formula; symmetry; system; functional; result; experimental value
VPt8; I4/mmm; -; DFT (r2SCAN); "shear modulus G 89 GPa; Young's modulus of elasticity 239 GPa"; -
Ba3Sb2P; P-62m; -; DFT (r2SCAN); volume 40.0 Å^3/atom; -
Al2CS; R-3m; -; hybrid DFT (HSE06); calculated direct band gap 4.03 eV; -
La3PdIn; Pm-3m; -; DFT (r2SCAN); K0 43 GPa; -
NaCrF4; P21/c; -; r²SCAN+U; "ρ_calc 3.37 g/cc; decomposition energy (negative if stable) -8 meV/atom"; -
Th3AlC3; P4/mmm; (110) surface; DFT (r2SCAN); electron work function 2.55 eV; -
α-Cu3V2O8; -; -; hybrid DFT (HSE06); calculated direct band gap 3.27 eV; -
MnFeSi2; P21; (1 0 2) face; DFT (r2SCAN); surface energy per unit area 1.91 J m⁻²; -
TiTa2B2; P4/mbm; -; r²SCAN+DMFT at 600 K with a fixed double counting, paramagnetic; "charge gap of the paramagnetic DMFT solution 0.0 eV; DMFT mass renormalization 1.08; γ_DMFT per f.u. 7.7 mJ/(mol K²); largest instantaneous local magnetic moment along one axis from DMFT 1.57 Bohr magnetons; largest screened local moment along one axis from paramagnetic DMFT 0.16 Bohr magnetons"; -
Sc2SnSb; R-3m; -; optB86b-vdW; volume 24.9 Å^3/atom; -
CoCO3; R-3c; -; DFT (r2SCAN); "ρ_calc 4.27 g/cc; decomposition energy (negative if stable) -67 meV/atom; cohesive energy 5.53 eV atom⁻¹"; density = 4.13 g/cm³ (288 to 298 K)
Ca2Hf3O8; C2/m; -; DFT (r2SCAN); "ρ_calc 6.75 g/cc; decomposition energy (negative if stable) 62 meV/atom; cohesive energy 7.16 eV atom⁻¹"; -
NiVO4; C2/m; -; hybrid DFT (HSE06); "HSE06 bulk modulus 131 GPa; elastic shear modulus μ at the HSE06 level 66 GPa; Young's modulus calculated with HSE06 170 GPa"; -
Ba3BeO4; R-3c; -; DFT (r2SCAN); calculated electronic band gap 3.30 eV; -
Hf3Ti2Ga3; P63/mcm; -; DFT (r2SCAN); volume 18.1 Å^3/atom; -
Y12Ni6Pb; Im-3; (2 1 1) face; DFT (r2SCAN); electron work function 3.05 eV; -
KC3O5N4H; P21/c; -; DFT (r2SCAN); "ρ_calc 2.07 g/cc; decomposition energy (negative if stable) 649 meV/atom; cohesive energy 4.59 eV atom⁻¹"; -
NaInTe2; I4/mcm; -; G0W0 from r²SCAN; "lowest direct r2SCAN+G0W0 bandgap 1.96 eV; lowest direct bandgap relative to the fundamental bandgap (one-shot GW from r2SCAN) 0.19 eV"; -
NaCl-type LaN; -; -; r²SCAN, harmonic; "r2SCAN wavenumber of the lowest Γ-point optical phonon (negative when imaginary) -196 cm⁻¹; highest optical phonon frequency at the Gamma point calculated with r2SCAN without LO/TO splitting -196 cm⁻¹; lowest wavenumber of the cell-doubling phonons calculated with r2SCAN (negative if imaginary) -79 cm⁻¹; largest imaginary phonon frequency (r2SCAN, given as negative, 0 if none) -196 cm⁻¹; ω_max (r2SCAN) 511 cm⁻¹"; -
WC-type VN; P-6m2; -; DFT-PBEsol; magnetization M 0.00 μ_B/atom; -
Cr2Se3; P-31c; (11-20) face; DFT (r2SCAN); surface energy per unit area 0.78 J m⁻²; -
In3AlSb4; P-43m; -; r²SCAN+rVV10; volume 32.6 Å^3/atom; -
half-Heusler ScPtSb; F-43m; (1 0 0) face; DFT (r2SCAN); surface energy per unit area 1.40 J m⁻²; -
Cu6ZnSi; Fm-3m; (2 1 1) face; DFT (r2SCAN); surface energy per unit area 1.52 J m⁻²; -